At the r2SCAN on a learned potential's geometries level, an extra H atom in amorphous Ru37Ta37N26 (mean over cells) (remark: a learned potential made the glass) shows a mean hop length along the easiest endless path of 1.4 Å.

According to HSE06 on r2SCAN geometries, an O atom (bonded to 2 In, 1 Ga and 1 Zn; 2.64 Å from the defect) at an O vacancy with one H 3.6 Å away (charge -1; as H on metal; the missing O was bonded to 2 In and 1 Zn; the metals nearest to the vacant site are In at 1.6 Å, In at 2.1 Å, In at 2.2 Å, Zn at 2.6 Å and Zn at 3.1 Å) in non-crystalline In–Ga–Zn oxide with [In]:[Ga]:[Zn] = 3:1:1 (remark: such values missed their lab check; a learned potential made the glass; it may ionize in a larger cell; metals trap two of the electrons, and in HSE06 such forms are almost never as stable as charge +1) has an oxygen-17 quadrupolar coupling C_Q of -0.79 MHz.